Computed values

Compound  Space group  System  Method  Remark  Result
monoclinic hafnium oxide  #14  iridium on the hafnium site, charge -2, spin 1/2, about C1 symmetry, nucleus: O with 2 Hf at 1.94 to 1.95 Å, 2.96 Å from the atom with the most spin  PBEsol on HSE06 geometries  this charge is never the stable one  ¹⁷O A_iso -2.40 MHz; ¹⁷O dipolar hyperfine coupling T (A∥ = a_iso + 2T) -1.76 MHz; ¹⁷O quadrupole coupling constant 1.00 MHz; atomic spin population (Voronoi partitioning) 0.012 electrons
a P vacancy near the interface of HfO2 on In-terminated InP(001)  -  4.9 Å into the InP from interface 2, the lower cation-terminated (001) face of InP against HfO2, at a site bonded to 4 In  HSE06  one site in one model; shallow levels aren't counted  equilibrium trap charge state with the Fermi level at Ev of InP 1 e; charge state with the lowest formation energy for EF at the CBM of InP -1 e
Zr replacing Al at the 180° (213̄0) DW in wurtzite-phase AlN  -  IDB* inversion domain boundary, kinks every 2½ unit cells, wall step by motion of these kinks, defect charge +1, 1 defect per 123 Å² of wall  r2SCAN+rVV10  not checked against measurements; uncorrected for its images' field, which can attract the wall  migration barrier for the domain-wall step through the defect, easier direction 1.009 eV; Eb (wall step through the defect, harder direction) 1.018 eV; ΔE_barrier for the DW to pass the defect, overall, easier direction 1.584 eV; maximum cumulative energy rise as the domain wall passes the defect, harder direction 1.584 eV
Ta-terminated θ-TaN(0001) slab, bare  -  etch step SF6(g) → 3 F (each on 1 Ta) + SF3 (near the surface, with no covalent bond to it), where the SF3 is held as a cation (SF6 breaking its S-F bond), surface area of 0.89 nm² per cell  r2SCAN+rVV10  the surface is metastable, as it has a lower form  F-S separation at the saddle point (bond broken in the reaction) 1.76 angstrom; minimum possible magnitude of the TS imaginary frequency 331 cm⁻¹
CH₂OH on Cl-precovered Mo(321) (7.2 Cl/nm²)  -  in-plane cell area 1.11 nm²  rev-vdW-DF2  -  nearest surface Mo distance from adsorbate C 2.31 angstrom; nearest surface Mo distance from adsorbate O 2.25 angstrom; C–H bond length in the adsorbate 1.10 angstrom; C–O bond length in the adsorbate 1.46 angstrom; O–H bond length in the adsorbate 0.98 angstrom
IGZO (InGaZnO₄)  #10  lithium-fluorine pair (Li_Zn–Fᵢ), ordered cation arrangement, net magnetization 3 μB (q = +1), 2 μB (q = 0), local-minimum rather than ground-state structure for q = 0  HISS  the same atoms are lower as another defect; such values missed their lab check  vertical photoluminescence energy for electron capture at charge +1 1.72 eV; vertical photoionisation energy for hole release from charge state +1 2.33 eV
bimolecular oxidative-addition reaction between Pt(CH₂CHCH₂)₂(g) and CH₄(g) producing PtH(CH₂CHCH₂)₂(CH₃)(g)  -  -  PBE0-D3(BJ)//ωB97X-D3(BJ)  the same calculation in ωB97M-V missed its lab check on activation energies  enthalpy of activation at 298 K (singlet pathway, from separated reactants) 175.2 kJ mol⁻¹
Ta-site Cu in amorphous Ta₅₀Si₂₀N₃₀  -  sample mean, one value per site  RPBE on r2SCAN geometries  not checked against measurements; a learned potential made the glass; only 1 site gave a value; sites were chosen for an easy hop of the host's atom  solute–vacancy binding energy for an adjacent Ta vacancy (positive = attraction) -0.38 eV
first intermediate along the aqueous NH₂O⁻-mediated breaking of the Si-Si bond in Si(SiH₃)₂F-SiH₃ (model cluster for silicon)  -  3 further explicit waters, etchant at 1 mol/L, associative path; at this point: adduct  B3LYP-D4/C-PCM  -  length of the Si–Si bond to the leaving group 2.333 angstrom; length of the new Si-O bond 1.732 angstrom; angle θ between the newly formed bond and the bond to the leaving group (LG) 101 degrees
zinc-blende cadmium telluride  #216  copper on the cadmium site, in the q = -1 charge state  r2SCAN  such values missed their lab check, which had only other elements  Te 3d ΔBE (initial state, defective minus perfect crystal, 4-atom average at 2.6 Å from the defect center) -0.40 eV; Cd 3d ΔBE (initial state, defective minus perfect crystal, 11-atom average at 4.5 Å from the defect center) -0.30 eV
amorphous Ga-Zn oxide (Ga:Zn = 2:1)  -  O atom (bonded to 1 Ga and 2 Zn; 3.52 Å from the defect) at an O vacancy with one H 2.2 Å away (charge -1; as H on metal; the missing O was bonded to 2 Ga and 1 Zn; the metals nearest to the vacant site are Ga at 1.2 Å, Zn at 1.9 Å, Ga at 2.4 Å, Ga at 2.7 Å and Zn at 3.1 Å)  r2SCAN  such values missed their lab check; a learned potential made the glass; metals trap two of the electrons; the sign means little, as η is near 1  ¹⁷O quadrupole coupling constant (C_Q) -3.59 MHz; EFG asymmetry parameter η 0.97
MoSe₂, 5 layers, stacked AbA BcB CaC BcB CaC  -  sites labeled bottom to top, uppercase for anions and lowercase for cations  rev-vdW-DF2  not checked against measurements  average electrostatic potential at the atoms of layer 2 relative to those of layer 1 (layers numbered from the bottom) -43.4 mV; average electrostatic potential at the atoms of layer 3 relative to those of layer 2 (layers numbered from the bottom) -52.0 mV; average electrostatic potential at the atoms of layer 4 relative to those of layer 3 (layers numbered from the bottom) 49.8 mV; average electrostatic potential at the atoms of layer 5 relative to those of layer 4 (layers numbered from the bottom) -61.3 mV
amorphous 5:1:6 indium-gallium-zinc oxide  -  Zn atom (bonded to 4 O; 3.03 Å from the defect) at an O vacancy holding one H (charge -1; as H on metal; the missing O was bonded to 1 In, 1 Ga and 2 Zn; nearest metals Ga at 1.5 Å, Zn at 1.9 Å, In at 2.0 Å, Zn at 2.7 Å and Zn at 2.8 Å)  r2SCAN  such values missed their lab check; a learned potential made the glass; it may ionize in a larger cell; metals trap two of the electrons, and in HSE06 such forms are almost never as stable as charge +1  nuclear quadrupole coupling constant C_Q of ⁶⁷Zn -20.0 MHz; EFG asymmetry parameter η 0.60
2H-tungsten diselenide  -  titanium on the tungsten site, overall spin moment 1 μB when the defect charge is -1, 0 μB when it is -2  DD-r2SCAN  an unsure charge correction  configuration coordinate displacement ΔQ for the -1/-2 transition 0.78 amu^½ Å; largest atom displacement on changing charge state, -1/-2 0.02 angstrom
zirconium disilicide (ZrSi₂)  #63  titanium at an interstitial site  r2SCAN  -  Ti Bader charge 0.90 e; atomic magnetic moment of titanium 0 Bohr magnetons; relaxation volume 24.0 Å^3; minimum Ti-Si distance 2.33 angstrom; minimum Ti-Zr distance 2.85 angstrom
the gas-phase protolysis B(CH3)3 + HBr → BBr(CH3)2 + CH4  -  -  transition-state theory with Eckart tunneling on r2SCAN-D4//ωB97X-D3(BJ)  the same calculation in ωB97M-V missed its lab check on rates  log₁₀ of the rate coefficient in cm³ molecule⁻¹ s⁻¹ at 100 °C in the high-pressure limit -20.7; log₁₀ of the rate coefficient in cm³ molecule⁻¹ s⁻¹ at 200 °C in the high-pressure limit -19.1; log₁₀ of the rate coefficient in cm³ molecule⁻¹ s⁻¹ at 300 °C in the high-pressure limit -18.1; log₁₀ of the rate coefficient in cm³ molecule⁻¹ s⁻¹ at 400 °C in the high-pressure limit -17.3
HfZrO4  Pc  Ta on Hf's site next to interstitial H, polar orthorhombic phase, Hf and Zr in alternate (001) planes, charge -1, spin 1/2, about C1 symmetry, nucleus: Hf with 7 O at 2.09 to 2.33 Å and 1 H at 2.44 Å, 3.43 Å from the atom with the most spin  r2SCAN on HSE06 geometries  hardly checked against measurements for such a metal; the isotropic part lacks core polarization  isotropic hyperfine coupling constant of ¹⁷⁷Hf -1.98 MHz; axial part (A∥ − A_iso)/2 of the ¹⁷⁷Hf hyperfine tensor 1.74 MHz
rhombohedral Bi2Se3  R-3m  Re on Bi's site, with chemical potentials relative to the elements of 0 eV for Re and 0 eV for Bi  r2SCAN+rVV10 with HSE06 band edges  the defect may not keep this charge in a larger cell; not checked against measurements  defect formation energy ΔHD,q (q = +4, EF = EV) 1.44 eV; defect formation energy ΔHD,q (q = +3, EF = EV) 1.34 eV
O-site N near the a-Al₂O₃/a-InGa₃Zn₂O₈ interface  -  z = 1.2 Å into a-Al₂O₃ (z = 0 at interface 1), bonding neighbors: 2 Al, 1 Ga  HISS  one site in one model; shallow levels aren't counted; includes a wider rearrangement of the stack; a more oxidized form may be more stable; a charge that is stable in HSE06 wasn't tried in r2SCAN  preferred charge state for a Fermi level at the valence band top of amorphous InGa₃Zn₂O₈ 5 e; q(EF = E_CBM), a-InGa₃Zn₂O₈ -1 e
Co(CH₂CHCH₂)(CO)₃* on Si-terminated CoSi₂(111) precovered with 16.1 Si*/nm²  -  in-plane cell area 1.49 nm²  rev-vdW-DF2  this method missed its lab check on clean surfaces  Ead (negative = bound) -0.97 eV
amorphous 1:1:4 indium-gallium-zinc oxide  -  Zn atom (bonded to 4 O; 3.70 Å from the defect) at an O vacancy holding two H (charge +2; as one H on metal and a hydroxyl; the missing O was bonded to 1 In, 1 Ga and 2 Zn; nearest metals Ga at 1.9 Å, Zn at 2.0 Å, In at 2.6 Å, Ga at 3.3 Å and Zn at 3.5 Å)  r2SCAN  not checked against measurements; a learned potential made the glass; the structure isn't a minimum in HSE06; without the cell's charged background, about 0.2 eV higher per unit of positive charge; with the core hole its sign may differ  Zn 1s XPS binding energy shift (initial-state approximation) referenced to the mean of all Zn sites in the defect-free film 0.24 eV; ΔEB(Zn 1s, initial state) with respect to the same site in the defect-free cell 0.24 eV
O/Ag(110) (single adatom)  -  -  PBEsol  not checked against measurements  Eb of the adatom relative to the free atom (negative = bound) -3.964 eV
clean (110) surface of GaAs  -  Si atom (in SiH3; bonded to 3 H, and to As of the surface) of the adsorbed product of the step SiH3(NiPr2) → SiH3* + NiPr2*, adsorbate coverage of 0.74 per nm²  PBEsol ΔSCF on r2SCAN+rVV10 geometries  not checked against measurements; the product may have lower forms  Si 2p3/2 binding energy shift relative to Si bonded to 3 H and N in gas-phase SiH₃(NiPr₂) -1.04 eV
breaking of the Si-N bond by HF₂⁻(aq) in SiN_x modeled as the cluster Si(OH)₃-NHSiH₃  -  2 additional explicit water molecules, 1 M etchant, associative pathway, not the lowest path found  ωB97M-V/C-PCM//B3LYP-D4  this method missed its lab check; ωB97M-V's Si-N barriers are far below those from measured etch rates  ΔG‡(25 °C, largest rise from reactants or any earlier minimum) 57.4 kJ mol⁻¹